DFT results

N<sub>5</sub>Sn<sub>4</sub> (#12) by PBEsol => density of states within about 0.2 eV of the Fermi level 0.192 states/eV per atom
ordered In<sub>0.5</sub>Al<sub>0.5</sub>P<sub>0.5</sub>Sb<sub>0.5</sub> (#11), -1% (001) biaxial strain by HSE06 => density of states within about 0.2 eV of the Fermi level 0.215 states/eV per atom, energy relative to the unstrained cell 1.613 meV/atom, mean in-plane stress, positive in tension -1.117 GPa
AlPt<sub>2</sub>Ti (#123) by optB88-vdW => density of states within about 0.2 eV of the Fermi level 0.755 states/eV per atom, mean Fermi velocity 3.392 10⁵ m/s
YCrRh6 (P4/mmm) by PBEsol => density of states within about 0.2 eV of the Fermi level 0.865 states/eV per atom, shear modulus (Hill average) 117.3 GPa, Young's modulus (Hill average) 299.3 GPa, elastic constant C11 349.4 GPa, elastic constant C12 174.2 GPa, elastic constant C13 158.4 GPa
Co4Al3Si (P4/mmm) by r²SCAN => density of states within about 0.2 eV of the Fermi level 0.306 states/eV per atom, spin polarisation near the Fermi level 56.70 %, shear modulus (Hill average) 120.9 GPa, Young's modulus (Hill average) 302.0 GPa, elastic constant C11 323.7 GPa, elastic constant C12 139.1 GPa
IrMn<sub>2</sub> (#12), at 9 GPa by PBEsol => density of states within about 0.2 eV of the Fermi level 0.964 states/eV per atom
Si5C3Ge2 (P3m1) by WC => density of states within about 0.2 eV of the Fermi level 0.183 states/eV per atom
MoCo4Ga3 (P4/mmm) by OFR2 => density of states within about 0.2 eV of the Fermi level 0.629 states/eV per atom